Simulation summary

Crystal & Case & Method & Remark & Initial-state Zn 1s binding-energy shift (relative to its element's mean in the defect-free film) [eV] & Initial-state Zn 1s binding-energy shift (relative to the same atom without the defect) [eV] \\
\hline
amorphous InGaZnO$_4$ (a-InGaZnO$_4$) & Zn atom (bonded to 4 O; 3.71 Å from the defect) at interstitial H (charge -1; as a hydroxyl; nearest metals Ga at 2.2 Å, Zn at 2.3 Å, Ga at 2.7 Å, Ga at 2.7 Å and In at 3.0 Å) & DFT-r2SCAN & not checked against measurements; a learned potential made the glass; metals trap two of the electrons, and in HSE06 such forms are almost never as stable as charge +1; without the cell's charged background, about 0.2 eV higher per unit of positive charge; with the core hole its sign may differ & 0.21 & 0.02 \\
amorphous In-Ga-Zn-O (In:Ga:Zn = 2:1:3) & Zn atom (bonded to 4 O; 3.70 Å from the defect) at an O vacancy holding one H (charge -1; as H on metal; the missing O was bonded to 1 In, 1 Ga and 2 Zn; nearest metals In at 1.9 Å, Ga at 1.9 Å, Zn at 2.4 Å, Zn at 2.4 Å and Zn at 3.4 Å) & DFT-r2SCAN & not checked against measurements; a learned potential made the glass; it may ionize in a larger cell; metals trap two of the electrons, and in HSE06 such forms are almost never as stable as charge +1; without the cell's charged background, about 0.2 eV higher per unit of positive charge; with the core hole its sign may differ & -0.21 & -0.25 \\
amorphous Ga-Zn mixed oxide with a molar Ga-to-Zn ratio of 1:5 & Zn atom (bonded to 4 O; 3.28 Å from the defect) at an O vacancy (charge 0; the missing O was bonded to 2 Ga and 1 Zn; nearest metals Ga at 1.4 Å, Ga at 1.6 Å, Zn at 1.7 Å, Zn at 3.3 Å and Zn at 3.4 Å) & DFT-r2SCAN & not checked against measurements; a learned potential made the glass; with the core hole its sign may differ & -0.14 & -0.15 \\
amorphous In-Zn mixed oxide with a molar In-to-Zn ratio of 1:3 & Zn atom (bonded to 4 O; 3.80 Å from the defect) at interstitial H (charge +1; as a hydroxyl; nearest metals Zn at 2.5 Å, Zn at 2.5 Å, Zn at 2.6 Å, Zn at 2.6 Å and Zn at 2.6 Å) & DFT-r2SCAN & not checked against measurements; a learned potential made the glass; includes a lasting rearrangement of the glass; without the cell's charged background, about 0.2 eV higher per unit of positive charge; with the core hole its sign may differ & 0.12 & 0.33 \\
amorphous In-Zn mixed oxide with a molar In-to-Zn ratio of 1:5 & Zn atom (neighbours O at 1.94, 1.94 and 1.95 Å; H at 1.64 Å; nearest metal Zn at 2.97 Å; 1.64 Å from the defect) at interstitial H (charge -1; as H on metal; nearest metals Zn at 1.6 Å, Zn at 1.7 Å, Zn at 2.4 Å, Zn at 2.6 Å and Zn at 3.1 Å) & DFT-r2SCAN & not checked against measurements; a learned potential made the glass; usually not the lowest form at this charge; without the cell's charged background, about 0.2 eV higher per unit of positive charge; with the core hole its sign may differ & 0.42 & 0.71 \\
amorphous In-Ga-Zn-O (In:Ga:Zn = 1:3:6) & Zn atom (bonded to 5 O; 3.31 Å from the defect) at an O vacancy (charge 0; the missing O was bonded to 1 In, 1 Ga and 1 Zn; nearest metals Ga at 1.7 Å, In at 1.8 Å, Zn at 2.5 Å, Zn at 3.3 Å and Zn at 3.5 Å) & DFT-r2SCAN & not checked against measurements; a learned potential made the glass; with the core hole its sign may differ & -0.01 & -0.11 \\
amorphous In-Ga-Zn-O (In:Ga:Zn = 4:2:3) & Zn atom (bonded to 4 O; 3.38 Å from the defect) at interstitial H (charge -1; as a hydroxyl; nearest metals Zn at 2.4 Å, Ga at 2.5 Å, Zn at 3.0 Å, In at 3.2 Å and Ga at 3.3 Å) & DFT-r2SCAN & not checked against measurements; a learned potential made the glass; it may ionize in a larger cell; metals trap two of the electrons, and in HSE06 such forms are almost never as stable as charge +1; includes a lasting rearrangement of the glass; without the cell's charged background, about 0.2 eV higher per unit of positive charge; with the core hole its sign may differ & -0.33 & -0.14 \\
amorphous In-Ga-Zn-O (In:Ga:Zn = 5:1:3) & Zn atom (bonded to 4 O; 3.64 Å from the defect) at interstitial H (charge -1; as H on metal; nearest metals Zn at 1.7 Å, In at 2.0 Å, In at 3.0 Å, Zn at 3.1 Å and In at 3.5 Å) & DFT-r2SCAN & not checked against measurements; a learned potential made the glass; usually not the lowest form at this charge; without the cell's charged background, about 0.2 eV higher per unit of positive charge; with the core hole its sign may differ & 0.08 & 0.05 \\
amorphous In-Ga-Zn-O (In:Ga:Zn = 5:1:6) & Zn atom (neighbours O at 1.88, 1.94 and 2.11 Å; H at 1.62 Å; nearest metal Zn at 2.72 Å; 1.62 Å from the defect) at interstitial H (charge -1; as H on metal; nearest metals Zn at 1.6 Å, In at 2.0 Å, Zn at 3.0 Å, Ga at 3.1 Å and Zn at 3.2 Å) & DFT-r2SCAN & not checked against measurements; a learned potential made the glass; usually not the lowest form at this charge; without the cell's charged background, about 0.2 eV higher per unit of positive charge; with the core hole its sign may differ & 0.47 & 0.61 \\
amorphous In-Ga-Zn-O (In:Ga:Zn = 3:1:2) & Zn atom (bonded to 4 O; 3.71 Å from the defect) at an O vacancy holding one H (charge -1; as H on metal; the missing O was bonded to 2 In and 2 Zn; nearest metals In at 1.3 Å, In at 1.7 Å, In at 2.8 Å, Zn at 3.8 Å and Ga at 3.8 Å) & DFT-r2SCAN & not checked against measurements; a learned potential made the glass; metals trap two of the electrons, and in HSE06 such forms are almost never as stable as charge +1; without the cell's charged background, about 0.2 eV higher per unit of positive charge; with the core hole its sign may differ & 0.23 & 0.19 \\
amorphous In-Ga-Zn oxide (In:Ga:Zn = 2:1:2) & Zn atom (bonded to 4 O; 3.93 Å from the defect) at interstitial H (charge +1; as a hydroxyl; nearest metals In at 2.5 Å, Zn at 2.7 Å, In at 2.8 Å, Ga at 2.9 Å and In at 3.1 Å) & DFT-r2SCAN & not checked against measurements; a learned potential made the glass; without the cell's charged background, about 0.2 eV higher per unit of positive charge; with the core hole its sign may differ & -0.09 & 0.07 \\
amorphous In-Zn mixed oxide with a molar In-to-Zn ratio of 1:1 & Zn atom (bonded to 4 O; 3.79 Å from the defect) at interstitial H (charge -1; as H on metal; nearest metals Zn at 1.7 Å, In at 1.9 Å, Zn at 2.5 Å, Zn at 3.2 Å and In at 3.3 Å) & DFT-r2SCAN & not checked against measurements; a learned potential made the glass; usually not the lowest form at this charge; without the cell's charged background, about 0.2 eV higher per unit of positive charge; with the core hole its sign may differ & 0.10 & 0.01 \\